DFT results

With Tersoff (force field), we obtain for SiGe in Cm an energy relative to the Pmma order of -0.241 meV/atom.